Within HSE06, the Au₂CsF₇(0 0 1) surface in C2/c (9.4 Å film) is found to have a mean distance to the nearest neighbour of 2.027 Å, a distance between the film's outermost nuclei of 9.096 Å and a shortest distance between two atoms of 1.884 Å. Na3LiO4 in Cm was studied in r²SCAN, where its volume equals 12.6 Å³/atom. An Au atom occupying a Zn lattice site (Au_Zn) in SnIn₂ZnAs₄ in I4̄2m (1 in 4) was studied in HSE06 (remark: doubtful: it includes the strain energy of another functional's geometry), where its substitution energy equals 1.51 eV. the AlAgZr(0 1 0) surface in Cmcm (8.0 Å film) was studied in r²SCAN+SOC, where its computed band gap equals 0.00 eV. Zr substituting for Ba in tetragonal BaO2 in I4/mmm (1 in 16) was studied in PBEsol (remark: doubtful: the cells may differ in a second way, such as a distortion that only some of them made, so their differences needn't come from the stated change), where its substitution energy equals -1.71 eV. Within SCAN+rVV10, the CuNbTe₂(0 1 0) surface in P2₁/m (7.5 Å film) is found to have a computed smallest direct gap of 0.681 eV. Within HSE06, a Ga atom occupying a Zr lattice site (Ga_Zr) (4-fold site) in Zr₃GeO₈ in I4̄2m (1 in 12) is found to have a computed widest gap near the Fermi level of 5.524 eV, a computed gap between filled and empty levels of 0.000 eV, a net spin moment of the cell of 1 μB and a largest spin moment on one atom of 0.113 μB. A W atom occupying a Hf lattice site (W_Hf) in ferroelectric orthorhombic HfO₂ (1 in 8) was studied in LDA (remark: doubtful: it includes the strain energy of another functional's geometry), where its substitution energy equals 6.52 eV. Within r²SCAN+D3(BJ), a neutral Ga vacancy (site 4 of 4) in Ga4Al4TeSe7 in P3m1 (48-atom cell, from the pure elements) is found to have a formation energy of 1.60 eV. Within PBEsol, neutral interstitial O (Oᵢ) in AgCo₄Nb in F4̄3m (24-atom cell) is found to have a density of states within about 0.4 eV of the Fermi level of 1.212 states/eV per atom, a spin polarisation near the Fermi level of -35.83 %, a net spin moment of the cell of 8.57 μB and a largest spin moment on one atom of 0.905 μB. A Sn atom occupying an In lattice site (Sn_In) in InZn₂Ca₂ in P4/mbm (1 in 6) was studied in r²SCAN, where its lattice constant a equals 7.592 Å, its lattice constant c equals 4.214 Å, its mean distance from the doped site to its 4 nearest neighbours equals 3.088 Å and its change in volume per atom equals -0.059 %. Within SevenNet-0 (machine-learned potential), Y6Bi5Te in C2/m is found to have a bulk modulus of 55 GPa.